First-principles data

formula  space group  case  theory  result
Ba₃CrO₅  I4/mcm, tetragonal  -  r²SCAN+rVV10  computed largest energy gap near the Fermi level 1.110 eV; computed energy separation between the highest filled and lowest empty states 1.110 eV
SrRuTeO6  P312  neutral Te interstitial, 27-atom cell  DFT-HSE06  computed largest energy gap near the Fermi level 1.206 eV; computed energy separation between the highest filled and lowest empty states 1.206 eV; total spin moment ms of the cell 4 Bohr magnetons; largest atomic spin magnetic moment 1.282 Bohr magnetons